First-principles data

- Si, Fe migration by the interstitial mechanism, diamond-cubic, charge 0, unpaired electrons: 2: DFT-HSE06 E_mig for diffusion in three dimensions 0.73 eV
- BaTiO₃ (P6₃/mmc), (101̄0) face, top layer half a layer of Ba₂O₂, then 2 O, from the bulk band edges: DFT-HSE06 EA 1.73 eV [observed: BaTiO3 (P4mm): electron affinity = 3.82 eV]